Computed values

We ran DFT-r2SCAN on GdUO4 in I41/amd, no. 141 and found that its largest atomic magnetic moment is 6.87 μB, its μ_0M_s is 0.90 T and its energy change from FM to the most stable non-FM ordering is -1 meV per magnetic atom.

We ran DFT-r2SCAN on Ni3In2S2 in R-3m, no. 166 and found that its D_calc is 6.94 g/cm3, its decomposition energy ΔEd (compound minus competing phases) is -66 meV/atom, its E_coh is 4.01 eV atom⁻¹ and its total DOS at the Fermi energy is 0.42 per eV per atom.

When FeGaAlSe4 in P3m1, no. 156 is calculated with DFT-r2SCAN, the E_f is -0.7 eV atom⁻¹.

When Y(AsF6)(BF4)2 in P21/m, no. 11 is calculated with DFT-r2SCAN, the D_calc is 3.49 g/cm3, the decomposition energy ΔEd (compound minus competing phases) is -17 meV/atom and the E_coh is 4.87 eV atom⁻¹.

We ran DFT-r2SCAN on the (102) FePt2Be surface in P4/mmm, no. 123 (slab: large) and found that its meta-GGA (r2SCAN) adsorption energy for *C is 2.49 eV, its meta-GGA (r2SCAN) adsorption energy for *O is -0.48 eV and its carbon adsorption energy minus oxygen adsorption energy with the r2SCAN meta-GGA functional is 2.97 eV.

We ran DFT-r2SCAN on MnSc3AlHf2Nb5O24 in P-1, no. 2 and found that its bulk modulus K is 159 GPa.

We ran r2SCAN+rVV10 on Cs10Ge4Te3 in P-42m, no. 111 and found that its computed bandgap is 1.3 eV.

We ran r2SCAN+U on Cu2Mn4Ta4O15 in R-3c and found that its computed minimum direct band gap is 1.35 eV.

We ran HSE06 with spin-orbit coupling on BaAg2SiSe4 in P3121, no. 152 and found that its computed bandgap is 2.1 eV. Experiment gives BaAg2SiSe4 (tetragonal, I-42m) a band gap of 1.83 eV.

When the (100) sulvanite-type copper tantalum selenide surface in P-43m, no. 215 is calculated with DFT-r2SCAN, the VBM depth below vacuum is 4.7 eV.

We ran DFT-r2SCAN on LiZnC in P-3m1 and found that its D_calc is 3.51 g/cm3, its decomposition energy ΔEd (compound minus competing phases) is 68 meV/atom, its E_coh is 3.63 eV atom⁻¹ and its total DOS at the Fermi energy is 0.29 per eV per atom.

We ran r2SCAN+rVV10 on the (010) surface of PbSe in Cmcm (remark: the crystal distorts in a learned potential) and found that its semilocal EA is 3.50 eV and its ionization potential (semilocal DFT) is 4.53 eV. In the lab, PbSe (Fm-3m) shows an electron affinity of 4.2 eV.

We ran DFT-r2SCAN on Li4UO5 in I4/m, no. 87 and found that its volume is 10 Å³ per atom.

We ran DFT-HSE06 on Bi2S3 (bismuth sulfide) in R-3m, no. 166 and found that its computed bandgap is 1.1 eV. Experimentally, Bi2S3 (orthorhombic, Pnma) has a band gap of 1.25 eV.

We ran DFT-r2SCAN on Ti5AlBi3 in P63/mcm, no. 193 and found that its net spin moment is 0.0 μB/atom.

We ran DFT-r2SCAN on the (001) Ca8Cd7As6Se6 surface in Cm, no. 8 and found that its surface energy σ is 0.5 J m-2.